Calculated properties

| Compound | Symmetry | Case | Theory | Remark | Result |
|---|---|---|---|---|---|
| AgVF6 | R-3 | neutral V vacancy, 32-atom cell, from the pure elements | DFT-HSE06 | doubtful: it includes the strain energy of another functional's geometry | formation energy 17.30 eV |
| BaSb2Ga2O7 | R32 | - | MS2 | doubtful: it includes the strain energy of another functional's geometry | ΔEf -2.01 eV atom⁻¹ |
| YScCu2Ga2 | P-3m1 | - | HISS | - | density of states N(E) averaged over approximately EF ± 0.4 eV 0.331 states/eV per atom |
| ScMn3Ni8 | P3m1 | Cu substituting for Mn (next to 3 Mn, 12 Ni and 1 Sc), 1 in 9 | DFT-PBEsol | - | density of states N(E) averaged over approximately EF ± 0.4 eV 0.940 states/eV per atom; spin polarization near EF -31.51 %; total spin magnetic moment of the cell 39 μB; largest single-site spin moment (m_max) 3.657 μB |
| CaIn₃Bi₂ | C2/c, No. 15 | (1 0 0) face, 10.6 Å thin film | WC | doubtful | density of states N(E) averaged over approximately EF ± 0.2 eV 0.428 states/eV per atom |
| YC | C2/m, No. 12 | neutral interstitial H atom, 24-atom simulation cell | DFT-HSE06 | - | density of states N(E) averaged over approximately EF ± 0.4 eV 0.384 states/eV per atom |
| Mn₂PdNiSb₂ | R3m, No. 160 | biaxially strained by +2% in the (0001) plane ({111} in cubic notation) | rSCAN | - | density of states N(E) averaged over approximately EF ± 0.4 eV 0.304 states/eV per atom; spin polarization near EF 40.62 %; largest single-site spin moment (m_max) 4.056 μB |
| In₂Ga₃P₄Sb | P1, No. 1 | neutral P vacancy (site 2 of 4), 30-atom simulation cell | DFT-PBEsol | - | calculated E_LUMO − E_HOMO 0.000 eV |